compound  system  theory  remark  O 1s binding energy shift in the initial-state approximation, relative to the O mean in the pristine film [eV]  ΔEB(O 1s, initial state) with respect to the same site in the defect-free cell [eV]
a-InGaZnO4 at a low density of 5.53 g/cm³  O atom (neighbours Zn at 1.98 Å (which has 4 O), Zn at 1.99 Å (4 O), In at 2.08 Å (5 O), In at 2.38 Å (4 O); 3.69 Å from the defect) at an O vacancy holding one H (charge -1; as H on metal; the missing O was bonded to 3 In and 1 Zn; nearest metals In at 1.7 Å, Zn at 2.0 Å, In at 2.5 Å, In at 2.7 Å and In at 2.8 Å)  r²SCAN  not checked against measurements; a learned potential made the glass; it may ionize in a larger cell; metals trap two of the electrons, and in HSE06 such forms are almost never as stable as charge +1; without the cell's charged background, about 0.2 eV higher per unit of positive charge; with the core hole its sign may differ  -0.18  -0.55